Computed values

According to r2SCAN+rVV10//rev-vdW-DF2, the decomposition of SiF2I2* into SiFI2* and F* over Ni/Si-terminated NiSi(010) (lattice constants ordered b < a < c) (remark: the same calculation in rev-vdW-DF2 missed its lab check; the path may rise further; only an estimate, as no saddle converged) has an activation barrier from the adsorbed reactant of 0.13 eV and an energy of the transition state relative to the gas-phase reactant of -0.54 eV.